Relaxed structures from a DFT study of the reaction HCl* → Cl* + H* on Si-terminated MnP-type RhSi(011) (axes b < a < c) precovered with 8.8 Cl per nm²

They can include metastable forms and reference structures, such as a clean host or a free molecule. Learned potentials proposed many of the starting structures, and made any amorphous part.

A slab (Cl14Rh48Si48), relaxed in rev-vdW-DF2 with the first 48 atoms held:
110
Lattice="13.2151 0 0 -5.5688 11.9845 0 0 0 22.5" pbc="T T F"
Si 12.645 1.027 6
Si 5.431 1.414 6
Si 7.949 4.023 6
Si 0.735 4.41 6
Si 3.253 7.019 6
Si 9.255 7.406 6
Si -1.443 10.016 6
Si 4.559 10.403 6
Rh 10.353 0.718 6.726
Rh 1.421 2.201 6.726
Rh 5.657 3.714 6.726
Rh 9.94 5.197 6.726
Rh 0.961 6.71 6.726
Rh 5.244 8.194 6.726
Rh -3.735 9.707 6.726
Rh 0.548 11.19 6.726
Rh 3.475 0.243 6.992
Rh 7.711 1.756 6.992
Rh -1.221 3.239 6.992
Rh 3.015 4.752 6.992
Rh 7.298 6.235 6.992
Rh -1.681 7.748 6.992
Rh 2.602 9.231 6.992
Rh 6.838 10.744 6.992
Si 3.701 2.543 7.718
Si 9.702 2.93 7.718
Si -0.995 5.539 7.718
Si 5.006 5.926 7.718
Si 7.524 8.535 7.718
Si 0.31 8.922 7.718
Si 2.828 11.531 7.718
Si -4.386 11.918 7.718
Si 0.161 2.173 8.795
Si 6.162 2.559 8.795
Si 8.68 5.169 8.795
Si 1.466 5.556 8.795
Si 3.984 8.165 8.795
Si -3.23 8.552 8.795
Si -0.712 11.161 8.795
Si 5.289 11.548 8.795
Rh 6.848 0.35 9.521
Rh 11.084 1.863 9.521
Rh 2.152 3.346 9.521
Rh 6.388 4.859 9.521
Rh -2.544 6.343 9.521
Rh 1.692 7.856 9.521
Rh 5.975 9.339 9.521
Rh -3.004 10.852 9.521
Rh 8.074 7.407 9.746
Rh 7.581 11.94 9.742
Rh 4.233 1.41 9.791
Rh 8.437 2.923 9.76
Rh -0.459 4.405 9.79
Rh 3.749 5.933 9.795
Rh -0.947 8.928 9.781
Rh 3.354 10.379 9.755
Si 9.099 0.719 10.498
Si 1.953 1.07 10.511
Si 4.415 3.735 10.518
Si 10.471 4.054 10.513
Si -0.298 6.719 10.519
Si 5.798 7.071 10.492
Si 8.228 9.721 10.475
Si 1.083 10.06 10.5
Si 5.638 0.412 11.591
Si 11.647 0.764 11.64
Si 0.981 3.407 11.608
Si 2.235 6.779 11.597
Si 4.805 9.428 11.647
Si -2.467 9.786 11.598
Si 6.971 3.876 11.658
Si 9.439 6.372 11.653
Rh 7.127 6.189 12.247
Rh 6.824 10.552 12.193
Rh 3.349 0.081 12.297
Rh 7.628 1.604 12.271
Rh -1.324 3.077 12.292
Rh 2.95 4.579 12.336
Rh -1.77 7.567 12.284
Rh 2.475 9.097 12.259
Rh 4.482 7.139 12.446
Rh 4.112 11.617 12.446
Rh 0.717 1.145 12.489
Rh 5.008 2.604 12.463
Rh 9.246 4.122 12.464
Rh 0.309 5.613 12.502
Rh 8.831 8.613 12.475
Rh -0.178 10.136 12.479
Si 9.851 1.903 13.297
Si 2.79 2.244 13.344
Si 5.234 4.996 13.307
Si -1.956 5.221 13.332
Si 0.408 7.955 13.343
Si 6.561 8.331 13.31
Si 1.877 11.238 13.292
Si -4.321 10.941 13.358
Cl 3.334 8.116 14.348
Cl 6.398 1.965 14.362
Cl -0.477 2.109 14.385
Cl 1.704 4.979 14.414
Cl -3.043 7.94 14.377
Cl -1.357 11.095 14.386
Cl 2.054 11.116 15.346
Cl 9.689 1.955 15.357
Cl 2.867 2.158 15.405
Cl 5.378 4.985 15.366
Cl -1.992 5.115 15.394
Cl 0.293 7.965 15.403
Cl 6.464 8.441 15.367
Cl -4.42 10.984 15.417
